Calculated properties

crystal	case	method	remark	result
amorphous indium gallium zinc oxide with an atomic ratio of In:Ga:Zn = 4:2:3	Zn atom (neighbours O at 1.92, 2.01, 2.05, 2.12 and 2.32 Å; nearest metal Zn at 3.03 Å; 2.64 Å from the defect) at interstitial H (charge +1; as a hydroxyl; nearest metals Zn at 2.3 Å, Zn at 2.6 Å, Zn at 2.7 Å, In at 2.8 Å and In at 2.8 Å)	r2SCAN ΔSCF	not checked against measurements; a learned potential made the glass; without the cell's charged background, about 0.2 eV higher per unit of positive charge	XPS chemical shift ΔE<sub>b</sub> of the Zn 2p level relative to its mean in the defect-free film -0.01 eV
amorphous InGaZnO<sub>4</sub> quenched at 270 K/ps	Zn atom (neighbours O at 1.93, 2.00 and 2.04 Å; H at 1.69 Å; nearest metal Zn at 2.83 Å; 1.64 Å from the defect) at an O vacancy holding one H (charge +1; as H on metal; the missing O was bonded to 1 In, 1 Ga and 2 Zn; nearest metals Zn at 1.6 Å, In at 2.2 Å, Zn at 2.6 Å, Ga at 3.1 Å and In at 3.4 Å)	r2SCAN ΔSCF	not checked against measurements; a learned potential made the glass; includes a lasting rearrangement of the glass; without the cell's charged background, about 0.2 eV higher per unit of positive charge	XPS chemical shift ΔE<sub>b</sub> of the Zn 2p level relative to its mean in the defect-free film 0.08 eV
wurtzite ZnO	In dopant on a Zn site (In<sub>Zn</sub>), charge +1, atom: Zn with 4 O at 1.95 to 2.02 Å, 3.3 Å from the defect	PBEsol ΔSCF on r2SCAN geometries	such values missed their lab check, which had only other elements	Zn 2p core-level shift (CLS) referenced to the ideal bulk crystal 0.47 eV
all-amorphous HfO<sub>2</sub>-on-InGaZnO<sub>4</sub> stack	Zn atom (bonded to 4 O at 1.92 to 1.98 Å; 6.3 Å into the amorphous InGaZnO4 from the interface) in a stack	HSE06 ΔSCF	atoms' shifts narrowly missed their lab check; one small model of the interface	ΔE<sub>B</sub>(Zn 2p) referenced to the average line position inside the a-InGaZnO<sub>4</sub> layer -0.24 eV
amorphous indium-zinc oxide (1:5 In:Zn)	Zn atom (neighbours O at 1.92, 2.00 and 2.06 Å; H at 1.63 Å; nearest metal Zn at 2.58 Å; 1.63 Å from the defect) at an O vacancy holding one H (charge +1; as H on metal; the missing O was bonded to 4 Zn; nearest metals Zn at 1.9 Å, Zn at 2.0 Å, Zn at 2.0 Å, Zn at 2.8 Å and Zn at 3.1 Å)	LAK ΔSCF on r2SCAN geometries	not checked against measurements; a learned potential made the glass; without the cell's charged background, about 0.2 eV higher per unit of positive charge	XPS chemical shift ΔE<sub>b</sub> of the Zn 2p level relative to its mean in the defect-free film 0.50 eV
amorphous indium-zinc oxide (1:1 In:Zn)	Zn atom (neighbours O at 1.87, 1.96, 2.05 and 2.17 Å; nearest metal Zn at 2.96 Å), defect-free, quenched sample 4	r2SCAN ΔSCF	not checked against measurements; a learned potential made the glass	XPS chemical shift ΔE<sub>b</sub> of the Zn 2p level relative to its mean in the defect-free film -0.13 eV
amorphous indium gallium zinc oxide with an atomic ratio of In:Ga:Zn = 1:2:1	Zn atom (neighbours O at 1.99, 2.01, 2.10 and 2.11 Å; H at 1.82 Å; nearest metal Zn at 2.92 Å; 1.82 Å from the defect) at interstitial H (charge -1; as H on metal; nearest metals Zn at 1.8 Å, In at 1.9 Å, Zn at 2.8 Å, Ga at 3.0 Å and Zn at 3.2 Å)	HSE06 ΔSCF on r2SCAN geometries	not checked against measurements; a learned potential made the glass; usually not the lowest form at this charge; includes a lasting rearrangement of the glass; without the cell's charged background, about 0.2 eV higher per unit of positive charge	XPS chemical shift ΔE<sub>b</sub> of the Zn 2p level relative to its mean in the defect-free film -0.52 eV
amorphous indium-zinc oxide (1:3 In:Zn)	metal with a share of the trapped electrons at an O vacancy (charge 0)	r2SCAN ΔSCF	not checked against measurements; a learned potential made the glass; some sites may ionize in a larger cell; some sites aren't minima in HSE06; some sites include a lasting rearrangement of the glass	Zn 2p XPS binding-energy shift from the element's average in the defect-free film (mean over 8 Zn-occupied sites) -0.01 eV; lowest Zn 2p binding energy shift among 8 Zn sites with respect to the Zn average in the defect-free film -0.17 eV; Zn 2p core-level shift (CLS) from the mean Zn 2p BE of the defect-free film, maximum across the 8 sites that are Zn 0.19 eV; 1σ spread of the Zn 2p core-level binding-energy shift over 8 sites where that atom is Zn 0.14 eV
amorphous gallium-zinc oxide (1:2 Ga:Zn)	Zn atom (neighbours O at 1.93, 2.00 and 2.01 Å; H at 1.65 Å; nearest metal Zn at 2.66 Å; 1.65 Å from the defect) at an O vacancy holding one H (charge -1; as H on metal; the missing O was bonded to 2 Ga and 1 Zn; nearest metals Ga at 1.6 Å, Ga at 1.7 Å, Zn at 2.1 Å, Zn at 2.6 Å and Zn at 3.5 Å)	HSE06 ΔSCF on r2SCAN geometries	not checked against measurements; a learned potential made the glass; metals trap two of the electrons, and in HSE06 such forms are almost never as stable as charge +1; without the cell's charged background, about 0.2 eV higher per unit of positive charge	XPS chemical shift ΔE<sub>b</sub> of the Zn 2p level relative to its mean in the defect-free film -0.30 eV
amorphous indium gallium zinc oxide with an atomic ratio of In:Ga:Zn = 3:1:1	Zn atom (neighbours O at 1.99, 1.99 and 2.00 Å; H at 1.78 Å; nearest metal In at 3.10 Å; 1.78 Å from the defect) at an O vacancy holding one H (charge +1; as H on metal; the missing O was bonded to 1 In and 3 Zn; nearest metals In at 2.0 Å, Zn at 2.1 Å, Zn at 2.2 Å, Zn at 2.7 Å and Zn at 3.2 Å)	HSE06 ΔSCF on r2SCAN geometries	not checked against measurements; a learned potential made the glass; without the cell's charged background, about 0.2 eV higher per unit of positive charge	XPS chemical shift ΔE<sub>b</sub> of the Zn 2p level relative to its mean in the defect-free film 0.63 eV
amorphous indium-zinc oxide (1:2 In:Zn)	Zn atom (neighbours O at 1.92, 1.97, 1.97 and 2.22 Å; nearest metal Zn at 2.59 Å; 3.13 Å from the defect) at interstitial H (charge +1; as a hydroxyl; nearest metals Zn at 2.5 Å, Zn at 2.5 Å, In at 2.7 Å, In at 2.9 Å and Zn at 3.1 Å)	LAK ΔSCF on r2SCAN geometries	not checked against measurements; a learned potential made the glass; includes a lasting rearrangement of the glass; without the cell's charged background, about 0.2 eV higher per unit of positive charge	XPS chemical shift ΔE<sub>b</sub> of the Zn 2p level relative to its mean in the defect-free film 0.54 eV
amorphous indium gallium zinc oxide with an atomic ratio of In:Ga:Zn = 1:3:6	Zn atom (with a share of the trapped electrons; neighbours O at 1.99, 2.00 and 2.07 Å; nearest metal Zn at 2.50 Å; 1.88 Å from the defect) at an O vacancy (charge 0; the missing O was bonded to 1 Ga and 3 Zn; nearest metals Zn at 1.5 Å, Zn at 1.6 Å, Zn at 1.9 Å, Ga at 2.6 Å and Zn at 3.1 Å)	HSE06 ΔSCF on r2SCAN geometries	not checked against measurements; a learned potential made the glass; includes a lasting rearrangement of the glass	XPS chemical shift ΔE<sub>b</sub> of the Zn 2p level relative to its mean in the defect-free film -0.21 eV
amorphous indium gallium zinc oxide with an atomic ratio of In:Ga:Zn = 1:1:4	Zn atom (with a share of the trapped electrons; neighbours O at 1.91, 2.01 and 2.04 Å; nearest metal Ga at 2.50 Å; 3.28 Å from the defect) at interstitial H (charge -1; as a hydroxyl; nearest metals Zn at 2.5 Å, Zn at 2.5 Å, Zn at 2.5 Å, Zn at 2.6 Å and Zn at 3.1 Å)	HSE06 ΔSCF on r2SCAN geometries	not checked against measurements; a learned potential made the glass; metals trap two of the electrons, and in HSE06 such forms are almost never as stable as charge +1; without the cell's charged background, about 0.2 eV higher per unit of positive charge	XPS chemical shift ΔE<sub>b</sub> of the Zn 2p level relative to its mean in the defect-free film -0.13 eV
amorphous gallium-zinc oxide (1:5 Ga:Zn)	Zn atom (with a share of the trapped electrons; neighbours O at 1.95, 2.09 and 2.10 Å; nearest metal Zn at 2.46 Å; 3.05 Å from the defect) at interstitial H (charge -1; as a hydroxyl; nearest metals Zn at 2.5 Å, Zn at 2.6 Å, Zn at 2.7 Å, Zn at 3.0 Å and Zn at 3.0 Å)	r2SCAN ΔSCF	not checked against measurements; a learned potential made the glass; it may ionize in a larger cell; metals trap two of the electrons, and in HSE06 such forms are almost never as stable as charge +1; without the cell's charged background, about 0.2 eV higher per unit of positive charge	XPS chemical shift ΔE<sub>b</sub> of the Zn 2p level relative to its mean in the defect-free film -0.86 eV
amorphous indium gallium zinc oxide with an atomic ratio of In:Ga:Zn = 2:1:3	Zn atom (neighbours O at 1.96, 1.97, 1.97 and 1.98 Å; nearest metal Zn at 2.72 Å), defect-free, quenched sample 1	HSE06 ΔSCF on r2SCAN geometries	not checked against measurements; a learned potential made the glass	XPS chemical shift ΔE<sub>b</sub> of the Zn 2p level relative to its mean in the defect-free film 0.13 eV
amorphous indium gallium zinc oxide with an atomic ratio of In:Ga:Zn = 2:1:1	metal atom (of those within 4 Å) whose 1s level changes most at interstitial H (charge +1)	r2SCAN ΔSCF	not checked against measurements; a learned potential made the glass; without the cell's charged background, about 0.2 eV higher per unit of positive charge; some sites aren't minima in HSE06; some sites include a lasting rearrangement of the glass	Zn 2p XPS binding-energy shift from the element's average in the defect-free film (mean over 6 Zn-occupied sites) 0.28 eV; lowest Zn 2p binding energy shift among 6 Zn sites with respect to the Zn average in the defect-free film 0.09 eV; Zn 2p core-level shift (CLS) from the mean Zn 2p BE of the defect-free film, maximum across the 6 sites that are Zn 0.67 eV
amorphous gallium-zinc oxide (1:1 Ga:Zn)	Zn atom (with a share of the trapped electrons; neighbours O at 1.99, 2.02 and 2.02 Å; nearest metal Ga at 2.62 Å; 1.97 Å from the defect) at an O vacancy holding one H (charge -1; as H on metal; the missing O was bonded to 1 Ga and 3 Zn; nearest metals Ga at 1.5 Å, Zn at 1.7 Å, Zn at 1.8 Å, Zn at 2.0 Å and Ga at 3.3 Å)	r2SCAN ΔSCF	not checked against measurements; a learned potential made the glass; metals trap two of the electrons, and in HSE06 such forms are almost never as stable as charge +1; without the cell's charged background, about 0.2 eV higher per unit of positive charge	XPS chemical shift ΔE<sub>b</sub> of the Zn 2p level relative to its mean in the defect-free film 0.31 eV
amorphous indium gallium zinc oxide with an atomic ratio of In:Ga:Zn = 1:3:2	Zn atom (neighbours O at 1.94, 1.95, 1.95 and 2.06 Å; nearest metal Ga at 3.10 Å; 2.58 Å from the defect) at interstitial H (charge +1; as a hydroxyl; nearest metals Zn at 2.5 Å, In at 2.5 Å, Ga at 2.5 Å, Zn at 2.6 Å and In at 2.7 Å)	LAK ΔSCF on r2SCAN geometries	not checked against measurements; a learned potential made the glass; without the cell's charged background, about 0.2 eV higher per unit of positive charge	XPS chemical shift ΔE<sub>b</sub> of the Zn 2p level relative to its mean in the defect-free film 0.14 eV
amorphous indium gallium zinc oxide with an atomic ratio of In:Ga:Zn = 1:1:2	Zn atom (neighbours O at 1.90, 2.03 and 2.03 Å; H at 1.68 Å; nearest metal In at 2.84 Å; 1.68 Å from the defect) at interstitial H (charge -1; as H on metal; nearest metals Zn at 1.7 Å, In at 2.0 Å, Zn at 2.5 Å, Ga at 3.1 Å and Zn at 3.1 Å)	r2SCAN ΔSCF	not checked against measurements; a learned potential made the glass; usually not the lowest form at this charge; without the cell's charged background, about 0.2 eV higher per unit of positive charge	XPS chemical shift ΔE<sub>b</sub> of the Zn 2p level relative to its mean in the defect-free film -0.13 eV
amorphous indium-zinc oxide (2:1 In:Zn)	Zn atom (with a share of the trapped electrons; neighbours O at 2.02, 2.04 and 2.11 Å; nearest metal In at 2.65 Å; 3.28 Å from the defect) at interstitial H (charge -1; as a hydroxyl; nearest metals In at 2.5 Å, Zn at 2.6 Å, In at 2.7 Å, In at 2.9 Å and In at 2.9 Å)	r2SCAN ΔSCF	not checked against measurements; a learned potential made the glass; it may ionize in a larger cell; metals trap two of the electrons, and in HSE06 such forms are almost never as stable as charge +1; includes a lasting rearrangement of the glass; without the cell's charged background, about 0.2 eV higher per unit of positive charge	XPS chemical shift ΔE<sub>b</sub> of the Zn 2p level relative to its mean in the defect-free film 0.04 eV
amorphous In-Ga-Zn oxide (In:Ga:Zn = 5:1:6)	Zn atom (neighbours O at 1.87, 2.01, 2.03 and 2.12 Å; nearest metal Zn at 2.83 Å; 2.14 Å from the defect) at an O vacancy (charge +2; the missing O was bonded to 2 In and 1 Zn; nearest metals Zn at 2.1 Å, In at 2.4 Å, In at 2.4 Å, Zn at 3.0 Å and In at 3.3 Å)	r2SCAN ΔSCF	not checked against measurements; a learned potential made the glass; includes a lasting rearrangement of the glass; without the cell's charged background, about 0.2 eV higher per unit of positive charge	XPS chemical shift ΔE<sub>b</sub> of the Zn 2p level relative to its mean in the defect-free film 0.27 eV
amorphous indium gallium zinc oxide with an atomic ratio of In:Ga:Zn = 3:1:2	Zn atom (neighbours O at 1.97, 1.99 and 1.99 Å; H at 1.63 Å; nearest metal Zn at 2.84 Å; 1.63 Å from the defect) at interstitial H (charge -1; as H on metal; nearest metals Zn at 1.6 Å, Zn at 1.7 Å, Ga at 3.1 Å, In at 3.3 Å and In at 3.3 Å)	LAK ΔSCF on r2SCAN geometries	not checked against measurements; a learned potential made the glass; usually not the lowest form at this charge; without the cell's charged background, about 0.2 eV higher per unit of positive charge	XPS chemical shift ΔE<sub>b</sub> of the Zn 2p level relative to its mean in the defect-free film -0.14 eV